Computed values

Ru(0001) at a terrace loading of 4.0 Cl/nm², etch step *RuO + *Cl → RuOCl(g) (the Ru is an adatom, and takes Cl from the terrace), periodic surface cell, 1.01 nm² in area | r²SCAN+rVV10 (remark: not checked against measurements; a structure isn't fully relaxed; the open-shell product is less sure) | reaction energy with the separated products as the final state 5.14 eV | ΔE_des of the volatile product from its most stable adsorbed configuration located 5.70 eV
CH2CHCC(ads) → CHCHCC(ads) + H(ads) on the Mo(110) surface | RPBE//rev-vdW-DF2 (remark: not checked against measurements) | surface reaction energy ΔE, each adsorbate in its own cell -0.28 eV